Task: estimate the HSE06 result for F6PbZn (space group #148) (remark: or more).
Answer: smallest HSE06 direct gap between the first and second conduction bands near the band edge 3 eV and minimum vertical separation between the two lowest conduction bands near the CBM (HSE06, up to 5 eV) 5.00 eV

Task: estimate the HSE06 result for S8V4Zn (space group #216) (carriers: electrons) (remark: without spin-orbit coupling).
Answer: smallest HSE06 direct gap between the first and second conduction bands near the band edge 0.00 eV and minimum vertical separation between the two lowest conduction bands near the CBM (HSE06, up to 5 eV) 0.00 eV

Task: estimate the HSE06 result for CaGaInO4 (space group #62) (carriers: electrons).
Answer: smallest HSE06 direct gap between the first and second conduction bands near the band edge 1.6 eV and minimum vertical separation between the two lowest conduction bands near the CBM (HSE06, up to 5 eV) 1.60 eV

Q: What does HSE06 give for HfSSe2 (space group #11) (carriers: both)?
A: The smallest HSE06 direct gap between the first and second conduction bands near the band edge is 0.14 eV, the minimum vertical separation between the two lowest conduction bands near the CBM (HSE06, up to 5 eV) is 0.14 eV, the HSE06 hole effective mass along the lightest direction is 0.64 mₑ, the HSE06 hole effective mass along the heaviest direction is 9.89 mₑ, the HSE06 hole DOS mass is 2.92 mₑ and the assured valence-band density of states effective mass at the HSE06 level is 2.92 mₑ.

Q: What does HSE06 give for LiSr6Al6SbO18 (space group R-3) (carriers: electrons)?
A: The smallest HSE06 direct gap between the first and second conduction bands near the band edge is 2.06 eV and the minimum vertical separation between the two lowest conduction bands near the CBM (HSE06, up to 5 eV) is 2.06 eV.